First-principles data

Mg$_{2}$NiAu$_{4}$ [I4/mmm, tetragonal] by HSEsol => volume 16.9 Å³ per atom
LaCu$_{2}$BiO$_{2}$Se$_{2}$ [P4mm, tetragonal] by HSE06 => calculated smallest direct gap 1.071 eV
ordered BeS$_{0.5}$Se$_{0.5}$ [P-4m2, tetragonal], (100) biaxial strain, ε = +1% by PBEsol => volume 15.8 Å³ per atom
Ta4W2Mo3 [P-3m1] by PBEsol => lowest optical phonon at the zone centre (negative if imaginary) 101.7 cm⁻¹, resistivity from phonons at 300 K (in the basal plane) 4.815 μΩ cm, resistivity from phonons at 300 K (along c) 6.228 μΩ cm, electron-phonon coupling constant λ 0.234, electrons' mean free path at 300 K 17.05 nm
AgHg2BS4 [I-4] by r²SCANh => calculated band gap 1.18 eV
YSi2 [P6/mmm], +3.6% uniaxial strain along [1-100] by r2SCAN (remark: doubtful) => energy relative to the unstrained cell -8.616 meV/atom
Mg2HgO3 [C2/c] by r2SCAN (remark: doubtful: the gap is so narrow that the bands may be inverted) => mean electron mass 0.21 electron masses
Na$_{3}$ClF$_{2}$ [P-3m1, trigonal] by PET-MAD-S 1.6 (machine-learned potential) => energy of formation -2.62 eV per atom
Ga4AlN2As3 [R3m], +0.5% biaxial strain in the (0001) plane by PBEsol => volume 18.0 Å³ per atom
Ti$_{3}$NbMoSi$_{3}$ [P4mm, tetragonal] by HSE06 => volume 15.2 Å³ per atom
Ca$_{2}$Al$_{3}$GaTe$_{8}$ [Pm, monoclinic] by r2SCAN => energy of formation -0.91 eV per atom
Pd$_{2}$AgGa [I4/mmm, tetragonal] by HSE06 => density of states within about 0.2 eV of the Fermi level 0.204 states/eV per atom, mean Fermi velocity 12.21 10⁵ m/s
CaMgAgGa [F-43m, cubic] by r2SCAN => lattice constant a 6.972 Å, density 4.743 g/cm³, mean distance to the nearest neighbour 3.019 Å
CuGaSi$_{2}$O$_{6}$ [R32, rhombohedral] by optB86b-vdW => calculated band gap 0.00 eV
Ta$_{2}$MoAlN$_{2}$ [P4/nmm, tetragonal] by PBEsol => energy of formation -0.76 eV per atom
Pd$_{2}$CuIn [P4/mmm, tetragonal] by OFR2 => energy of formation -0.40 eV per atom
Pb$_{2}$HgSnSe$_{4}$ [P2/m, monoclinic] by PET-OMAD-S (machine-learned potential) (remark: without LO-TO splitting) => top optical phonon 141 cm⁻¹
TiIrCuGa [F-43m, cubic] by WC => density of states within about 0.2 eV of the Fermi level 0.823 states/eV per atom, mean Fermi velocity 2.865 10⁵ m/s
K3Al2GaSb3H3 [Cm] by PBEsol => mean electronic relative permittivity 7.571, long-wavelength refractive index (mean over directions) 2.752
ordered Ga$_{0.6}$In$_{0.4}$Bi [I-4m2, tetragonal] by r2SCAN => density of states within about 0.2 eV of the Fermi level 0.076 states/eV per atom
Ta$_{4}$MoC$_{4}$ [I4/m, tetragonal] by r²SCAN+rVV10 => energy of formation -0.68 eV per atom
ordered Sc$_{2}$In$_{0.5}$Al$_{0.5}$ [P-6m2, hexagonal] by PET-OMat-S (machine-learned potential) => volume 22.3 Å³ per atom
InGa3Sb4Se4 [Cm] by HSE06+D3(BJ) => bulk modulus 28 GPa
SrAuAs [P63/mmc] by PET-OMat-S (machine-learned potential) (remark: without LO-TO splitting) => top optical phonon 150 cm⁻¹